Calculated properties

compound & system & theory & remark & result \\
\hline
α-cristobalite SiO$_2$(101) surface with 4.9 single silanol groups/nm² & reaction O-Si(NMe2)3* + NH3 → O-Si(NH2)(NMe2)2* + HNMe2 (co-reactant's ligand exchange; following O-H* + Si(NMe2)4 → O-Si(NMe2)3* + HNMe2; the grafted Si is bonded to one O of the surface), 1.63 nm² supercell & HSE06-D3(BJ)//r²SCAN+rVV10 with a ωB97M-V cluster correction & not checked against measurements & adsorption energy before reaction (negative if bound) -0.60 eV; reaction energy (from the separated reactants to the separated products) -0.01 eV; reaction energy (from the separated reactants to the adsorbed products, before desorption) -0.54 eV; desorption energy of the gaseous product 0.53 eV \\
amorphous HfO$_2$ with a surface OH concentration of 6.7 per nm² & reaction O-Hf(NEtMe)3* + H2O → O-Hf(NEtMe)2(OH)* + HNEtMe (co-reactant's ligand exchange; following O-H* + Hf(NEtMe)4 → O-Hf(NEtMe)3* + HNEtMe; the grafted Hf is bonded to two O and one OH of the surface), 1.19 nm² surface cell & r²SCAN+rVV10 & not checked against measurements; one patch of a glass that a learned potential made; the reference surface relaxed to a lower form & adsorption energy before reaction (negative if bound) -0.84 eV; reaction energy (from the separated reactants to the separated products) -0.45 eV; reaction energy (from the separated reactants to the separated products, at the best site found) -0.61 eV; reaction energy (from the separated reactants to the adsorbed products, before desorption) -1.19 eV; desorption energy of the gaseous product 0.74 eV \\
H/Ge(111) & reaction GaCl3(g) + H* → GaCl2* + HCl(g) (exchange with a surface group; the two bonds swap partners) at a surface Ge atom, 1.25 nm² surface cell & ωB97M-V//r²SCAN+rVV10 with a CCSD(T) cluster correction & not checked against measurements & adsorption energy before reaction (negative if bound) -0.62 eV; reaction energy (from the separated reactants to the separated products) -0.01 eV; reaction energy (from the separated reactants to the adsorbed products, before desorption) -0.28 eV; desorption energy of the gaseous product 0.27 eV \\
ScF$_3$(100) (5-fold-coordinated site) & ligand transfer F* + Al(CH3)3 → CH3* + AlF(CH3)2, which hands CH3 to a top Sc atom (originally bonded to 5 F), 1.62 nm² surface cell & RPBE//r²SCAN+rVV10 & not checked against measurements & adsorption energy before reaction (negative if bound) -0.40 eV; reaction energy (from the separated reactants to the separated products) 0.90 eV \\
bare Ir(111) & reaction Cu(acac)2 → Cu(acac)* + acac* (dissociative adsorption), 1.02 nm² cell & rev-vdW-DF2//r²SCAN+rVV10 & not checked against measurements; a bond of the adsorbed molecule has already changed & adsorption energy before reaction (negative if bound) -2.64 eV \\
(0001)-oriented beta-Si$_3$N$_4$ with surface concentrations of 6.0 NH$_2$/nm2 and 6.0 NH/nm2 & reaction N-H* + SiMe4 → N-SiMe3* + CH4 (first ligand exchange), 1.50 nm² supercell & HSE06-D3(BJ)//r²SCAN+rVV10 with a CCSD(T) cluster correction & not checked against measurements & adsorption energy before reaction (negative if bound) -0.46 eV; reaction energy (from the separated reactants to the separated products) -1.11 eV; reaction energy (from the separated reactants to the adsorbed products, before desorption) -1.26 eV; desorption energy of the gaseous product 0.15 eV \\
adsorbate-free Ti(0001) & reaction ZnEt2 → ZnEt* + Et* (dissociative adsorption), 1.19 nm² surface cell & rev-vdW-DF2//r²SCAN+rVV10 & not checked against measurements; its electronic state is in doubt; may bind too weakly, as it quenches the slab's magnetism in r2SCAN+rVV10; r2SCAN+rVV10's magnetism here may be an artefact & adsorption energy before reaction (negative if bound) -2.26 eV \\
clean (10-10) facet of wurtzite-structure ZnO & ligand transfer O* + GeF4 → O-GeF3* + F*, which hands F to a top Zn atom (originally bonded to 3 O), 1.34 nm² surface cell & RPBE//r²SCAN+rVV10 & not checked against measurements & adsorption energy before reaction (negative if bound) -1.32 eV; reaction energy (from the separated reactants to the product) -0.94 eV \\
hydroxylated anatase TiO$_2$(001) with 4.7 terminal OH/nm² & reaction O-H* + AlCl3 → O-AlCl2* + HCl (first ligand exchange), 1.28 nm² surface cell & ωB97M-V//r²SCAN+rVV10 & not checked against measurements & adsorption energy before reaction (negative if bound) -2.20 eV; reaction energy (from the separated reactants to the separated products) -1.65 eV; reaction energy (from the separated reactants to the adsorbed products, before desorption) -1.96 eV; desorption energy of the gaseous product 0.31 eV \\
Si$_{0.5}$Ge$_{0.5}$(100)-(2×1), with one Cl on each dimer atom & etch step Cl2(g) → 2 Cl (together on the site's own Si), with the surface's Ge-Si (the named bond) and Si-Cl parted, and Ge-Cl formed (the first reaction of Cl2 near the Si-Ge back bond of (*Ge)(*Si)SiCl2; once the site has reacted with 1 Cl2), 1.22 nm² surface cell & rev-vdW-DF2//r²SCAN+rVV10 & not checked against measurements; includes the strain of a crowded layer; one random arrangement of the alloy & adsorption energy before reaction (negative if bound) -0.19 eV; reaction energy (from the separated reactants to the product) -1.90 eV \\
fluorinated β-Ga2O3(010), with 11.6 F per nm² & ligand transfer F* + B(NMe2)3 → NMe2* + BF(NMe2)2, which hands NMe2 to a top Ga atom (originally bonded to 3 F and 2 O), 1.37 nm² cell & HSE06-D3(BJ)//r²SCAN+rVV10 & not checked against measurements; the surface is metastable, as it has a lower form & adsorption energy before reaction (negative if bound) -1.22 eV; reaction energy (from the separated reactants to the separated products) -1.18 eV; reaction energy (from the separated reactants to the adsorbed products, before desorption) -1.76 eV; desorption energy of the gaseous product 0.58 eV \\
InAs(110) (clean surface) & etch step CH3Cl(g) → CH3 (on 1 As) + Cl (on 1 In) (CH3Cl breaking its C-Cl bond), 1.57 nm² surface cell & HSE06-D3(BJ)//r²SCAN+rVV10 & not checked against measurements & adsorption energy before reaction (negative if bound) -0.58 eV; reaction energy (from the separated reactants to the product) -1.51 eV \\
AlOF in amorphous form & ligand transfer F* + AlCl3 → Cl* + AlFCl2, which hands Cl to a top Al atom (originally bonded to 4 F and 2 O), 1.39 nm² surface cell & RPBE//r²SCAN+rVV10 & not checked against measurements; one site of one small amorphous model; the starting site has a lower form & adsorption energy before reaction (negative if bound) -0.49 eV; reaction energy (from the separated reactants to the separated products) 0.22 eV; reaction energy (from the separated reactants to the adsorbed products, before desorption) -0.70 eV; desorption energy of the gaseous product 0.92 eV \\
NiCl$_2$ (10-14) surface & ligand transfer Cl* + Sn(acac)2 → acac* + SnCl(acac), which hands acac to a top Ni atom (originally bonded to 5 Cl), 1.44 nm² surface cell & RPBE//r²SCAN+rVV10 & not checked against measurements; crowded by its periodic images & adsorption energy before reaction (negative if bound) 0.40 eV \\
Ge(001)-(2×1) with all other surface sites capped by H & reaction SnH4(g) → SnH3* + H* (dissociative adsorption; SnH3 goes to the Sn atom and H to the Ge atom) at the two atoms of one dimer (bare Ge and bare Sn), 2.56 nm² surface cell & HSE06-D3(BJ)//r²SCAN+rVV10 & not checked against measurements & adsorption energy before reaction (negative if bound) -0.66 eV; reaction energy (from the separated reactants to the product, at the best site found) -1.96 eV \\
fluorine-terminated silicon (110) with one Si-F bond per top-layer atom & etch step (*Si)SiF3 + H2O(g) → *SiH + SiF3(OH)(g) (H2O breaking the last Si-Si back bond; once the site has reacted with 2 F2), 1.25 nm² surface cell & HSE06-D3(BJ)//r²SCAN+rVV10 & not checked against measurements & adsorption energy before reaction (negative if bound) -0.20 eV \\
hydroxylated α-Al2O3(0001), with 15.3 bridging OH per nm² & reaction O-H* + Mg(EtCp)2 → O-Mg(EtCp)* + EtCpH (first ligand exchange), 1.37 nm² cell & rev-vdW-DF2//r²SCAN+rVV10 & not checked against measurements; a ligand has slipped in that state & adsorption energy before reaction (negative if bound) -1.65 eV \\
HfF$_4$ in amorphous form & ligand transfer F* + HBr → Br* + HF, which hands Br to a top Hf atom (originally bonded to 6 F), 1.39 nm² surface cell & r²SCAN+rVV10 & not checked against measurements; one site of one small amorphous model & adsorption energy before reaction (negative if bound) -0.53 eV; reaction energy (from the separated reactants to the separated products) 0.17 eV; reaction energy (from the separated reactants to the adsorbed products, before desorption) -0.43 eV; desorption energy of the gaseous product 0.60 eV \\
adsorbate-free, SrO-terminated (001) slab of tetragonal SrTiO$_3$ & etch step CF3I(g) → CF3 (on 1 O and 2 Sr) + I (on 2 Sr), with the surface's Ti-O, Sr-O and Sr-O parted (CF3I breaking its C-I bond), 1.21 nm² surface cell & RPBE//r²SCAN+rVV10 & not checked against measurements & adsorption energy before reaction (negative if bound) -0.52 eV; reaction energy (from the separated reactants to the product) -3.11 eV \\
adsorbate-free Co(0001) & reaction Ni(CO)4 → Ni(CO)3* + CO* (dissociative adsorption), 0.84 nm² surface cell & r²SCAN+rVV10 & not checked against measurements & adsorption energy before reaction (negative if bound) -2.97 eV; reaction energy (from the separated reactants to the product) -3.21 eV \\
bare GaP(110) & etch step HCl(g) → Cl (on 1 Ga) + H (on 1 P) (HCl splitting its H-Cl bond, starting over Ga and P), 1.25 nm² cell & HSE06-D3(BJ)//r²SCAN+rVV10 & not checked against measurements & adsorption energy before reaction (negative if bound) -0.39 eV; reaction energy (from the separated reactants to the product) -1.42 eV; energy of the same dissociation (from the separated reactants to its lowest product found, which may be bonded otherwise than in the equation) -1.63 eV \\
hydrogen-terminated InN(0001) surface & reaction AlCH3(g) + H* → AlH(CH3)* (insertion in a surface bond) at a surface In atom, 3/4 ML H, 1.30 nm² supercell & r²SCAN+rVV10 & not checked against measurements; a carrier lies partly on the slab's underside & adsorption energy before reaction (negative if bound) -2.77 eV; reaction energy (from the separated reactants to the product) -2.71 eV \\
m-ZrO$_2$(-111) with a fluorinated surface holding 18.0 F atoms per nm² & etch step HBr(g) → Br (on 1 Zr) + H (on 1 O), with the surface's Zr-F and Zr-F formed, and O-Zr and Zr-F parted (HBr splitting its H-Br bond, starting over Zr and O), 1.33 nm² surface cell & rev-vdW-DF2//r²SCAN+rVV10 & not checked against measurements; the surface is metastable, as it has a lower form & adsorption energy before reaction (negative if bound) -0.29 eV; reaction energy (from the separated reactants to the product) 0.61 eV \\
α-AlF$_3$(01-12) + 1 AlF$_3$ & ligand transfer F* + AlCl(CH3)2 → Cl* + AlF(CH3)2, which hands Cl to the added Al atom (originally bonded to 5 F; already with 2 Cl in place of as many F), 1.92 nm² surface cell & RPBE//r²SCAN+rVV10 & not checked against measurements & adsorption energy before reaction (negative if bound) -1.04 eV; reaction energy (from the separated reactants to the separated products) 0.29 eV \\
4H-SiC(0001), with one OH on each top Si atom & reaction O-H* + AlMe3 → O-AlMe2* + CH4 (first ligand exchange), 0.98 nm² cell & HSE06-D3(BJ)//r²SCAN+rVV10 with a CCSD(T) cluster correction & not checked against measurements; on the hexagonally stacked one of this polytype's two terraces & adsorption energy before reaction (negative if bound) -0.81 eV; reaction energy (from the separated reactants to the separated products) -2.53 eV; reaction energy (from the separated reactants to the adsorbed products, before desorption) -2.69 eV; desorption energy of the gaseous product 0.16 eV \\
SrF$_2$ (111) surface & ligand transfer F* + Hacac → acac* + HF, which hands acac to a top Sr atom (originally bonded to 7 F), 1.29 nm² surface cell & RPBE//r²SCAN+rVV10 & not checked against measurements & adsorption energy before reaction (negative if bound) 0.10 eV; reaction energy (from the separated reactants to the separated products) 1.18 eV; reaction energy (from the separated reactants to the adsorbed products, before desorption) 0.98 eV; desorption energy of the gaseous product 0.19 eV \\
diamond(100)-(2×1), with one H on each dimer atom & etch step (*C)2(*CH)CH + HCl(g) → (*C)2CHCl + *CH2 (HCl breaking the C-C dimer bond), 1.01 nm² cell & HSE06-D3(BJ)//r²SCAN+rVV10 with a CCSD(T) cluster correction & not checked against measurements & adsorption energy before reaction (negative if bound) -0.16 eV; reaction energy (from the separated reactants to the product) 1.51 eV \\
adsorbate-free Cu(111) & reaction N2H4 → NHNH2* + H* (dissociative adsorption), 0.88 nm² surface cell & rev-vdW-DF2//r²SCAN+rVV10 & not checked against measurements & adsorption energy before reaction (negative if bound) -0.75 eV; reaction energy (from the separated reactants to the product) -0.62 eV \\
clean GaN:Si (10-10) (one Si on the closest like outermost-layer site not bonded to the site of interest) & reaction NH3(g) → NH2* + H* (dissociative adsorption; NH2 goes to the Ga atom and H to the N atom) at two bonded surface atoms (bare Ga and bare N), 1.32 nm² surface cell & rev-vdW-DF2//r²SCAN+rVV10 & not checked against measurements; the adsorbed state is at another site & adsorption energy before reaction (negative if bound) -1.88 eV \\
amorphous Ta$_2$O$_5$ surface with a coverage of 4.7 OH/nm² & etch step HF(g) → F (on 1 Ta) + H (on 1 OH) (HF splitting its H-F bond, starting over Ta and O), 1.27 nm² surface cell & HSE06-D3(BJ)//r²SCAN+rVV10 & not checked against measurements; one patch of a glass that a learned potential made; the surface is metastable, as it has a lower form & adsorption energy before reaction (negative if bound) -0.95 eV; reaction energy (from the separated reactants to the product) -0.58 eV; energy of the same dissociation (from the separated reactants to its lowest product found, which may be bonded otherwise than in the equation) -1.08 eV \\
AlN(10-10), with one NH2 on each top Al and one H on each top N & reaction NH2* + H2O2 → OOH* + NH3 (surface group's replacement), 0.93 nm² cell & rev-vdW-DF2//r²SCAN+rVV10 & not checked against measurements & adsorption energy before reaction (negative if bound) -0.75 eV; reaction energy (from the separated reactants to the separated products, at the best site found) -0.96 eV \\
CoCl$_2$ (10-14) surface & ligand transfer Cl* + CF3COOH → CF3COO* + HCl, which hands CF3COO to a top Co atom (originally bonded to 5 Cl), 1.49 nm² surface cell & HSE06-D3(BJ)//r²SCAN+rVV10 & not checked against measurements & adsorption energy before reaction (negative if bound) -0.78 eV; reaction energy (from the separated reactants to the separated products) 0.39 eV; reaction energy (from the separated reactants to the adsorbed products, before desorption) 0.10 eV; desorption energy of the gaseous product 0.30 eV \\